Calculated properties

With r2SCAN meta-GGA, we obtain for an In atom (with a share of the trapped electrons; neighbours O at 2.16, 2.16, 2.20 and 2.25 Å; nearest metal Ga at 2.65 Å; 1.69 Å from the defect) at an O vacancy (charge 0; the missing O was bonded to 3 In and 1 Ga; nearest metals In at 1.7 Å, Ga at 1.8 Å, In at 2.4 Å, In at 2.6 Å and Zn at 3.3 Å) in amorphous InGaZnO4 of low density (5.53 g/cm³) (remark: not checked against measurements; a learned potential made the glass; with the core hole its sign may differ) an initial-state contribution to the In 1s binding energy shift from the average over In atoms in the defect-free film of 0.04 eV and an initial-state chemical shift of the In 1s XPS binding energy from the same atom's defect-free value of 0.29 eV.